Computed values

- tetragonal B2 C2 Lu1 (space group P4/mbm): optB88-vdW density of states N(E) averaged over approximately EF ± 0.2 eV 0.163 states/eV per atom